| compound | symmetry | case | theory | remark | result |
|---|---|---|---|---|---|
| monoclinic (P21/c) HfO2 with Zr on 25% of the cation sites | - | stress-free, one quasi-random Hf24Zr8O64 cell | r²SCAN+rVV10 | - | mean Born dynamical charge of Zr 5.23 e; mean Born dynamical charge of Hf 5.16 e; mean Born dynamical charge of O -2.59 e |
| θ-TaN(0001) with a full layer of NH in the next N sites and adsorbed SiF4 | - | coverage 1.12 per nm², intact | rev-vdW-DF2 | not checked against measurements; an idealized termination | binding energy to the surface (negative if bound) -0.19 eV |
| adsorbed cyclo-CCH(O)CH2CH2CCHCH2CH2 on the (211) surface of rhodium | - | - | optB88-vdW//rev-vdW-DF2 | the same calculation in rev-vdW-DF2 missed its lab check | ΔE_form with H2O, CH4 and H2 gases as the energy reference 6.93 eV |
| Ga2O3 in the amorphous state | - | O atom (bonded to 3 Ga at 1.88 to 1.90 Å) (the 2nd highest in coupling of 3 such), defect-free, quenched sample 1 | r²SCAN with semicore states | such values missed their lab check; a learned potential made the glass | C_Q(¹⁷O) 5.99 MHz |
| MoP | P-6m2 | free-standing 0.58 nm diameter [2-1-10] nanowire, 6 atoms per repeat, as Mo3P3, 300 K, current along the wire | PBEsol on rescaled r²SCAN geometries | not checked against measurements; functionals differ widely on its moments; its moments gain little, and may vanish with more k-points | ballistic conductance 3.93 G₀; ballistic Landauer conductance per cross-sectional area G/A 1.15 ×10¹⁵ S/m²; ballistic G/A as a fraction of the bulk value 1.84; σ/σ_bulk in the constant relaxation time approximation with τ = τ_bulk 1.43 |
| zinc-blende SiC (3C, F-43m) with 3.7% B substitution on the C sublattice (1.8×10²¹ dopants/cm³) | - | periodic array of neutral dopants, at the undoped r2SCAN lattice, no spin-orbit coupling | HSE06 on r²SCAN geometries | not checked against measurements; its carriers are neither clearly free nor bound | CBM energy of the doped crystal relative to the pristine CBM, after alignment at the host cores 0.078 eV; spectral weight PKm(k) of the conduction band edge state 99 %; proportion of the CBM wavefunction residing on B 1.4 %; conduction-band-edge spin splitting ΔEc (minority − majority) 0.008 eV |
| tetragonal (P42/nmc) phase of HfO2 doped with Lu on 12.5% of cation sites, with 3.12% of the O sites vacant for charge compensation | - | stress-free, one quasi-random Hf28Lu4O62 cell | r²SCAN+rVV10 | - | ECN of Lu 7.4; d_mean(Lu), bond length 2.278 Å; ECN of Hf 6.8; d_mean(Hf), bond length 2.142 Å; ECN of O 3.5; d_mean(O), bond length 2.156 Å |
| zinc-blende ZnSe | F-43m | interstitial Mg | r2SCAN meta-GGA | - | net atomic charge of Mg from Bader analysis, defect charge state +2 1.66 e |
| SiN_ads → N_ads + Si_ads step on the Si-terminated NbSi2(10-12) surface | - | - | harmonic transition-state theory on r²SCAN+rVV10//rev-vdW-DF2 | the same calculation in rev-vdW-DF2 missed its lab check on barriers | log10 k_fwd (s⁻¹) at 200 °C 1.3; log10 k_fwd (s⁻¹) at 300 °C 3.3; log10 k_fwd (s⁻¹) at 400 °C 4.7 |
| amorphous SiO2 with a surface OH concentration of 4.1 per nm² | - | reaction O-SiH2(NHtBu)* + H2O → O-SiH2(OH)* + tBuNH2 (co-reactant's ligand exchange; following O-H* + SiH2(NHtBu)2 → O-SiH2(NHtBu)* + tBuNH2; the grafted Si is bonded to one O of the surface), 1.45 nm² cell | RPBE//r²SCAN+rVV10 | not checked against measurements; one patch of a glass that a learned potential made | ΔE_ads before reaction (negative if bound) -0.14 eV; reaction energy from separated reactants to separated products -0.59 eV |
| gaseous MoH2(OSi(NH2)3)Cp | - | - | ωB97X-D3(BJ) | - | electric dipole moment 0.77 D |
| Si(110) with a single hydrogen atom chemisorbed on each first-layer silicon atom | - | etch step (*Si)(*SiH)2SiH + MeOH(g) → (*Si)(*SiH)2Si(OCH3) + H2(g) (MeOH replacing H), 1.25 nm² cell | r²SCAN+rVV10 | its k-points omit Γ, so the gap may be too wide | E_LUMO − E_vac of the slab (after the step, any gaseous product desorbed) -2.97 eV |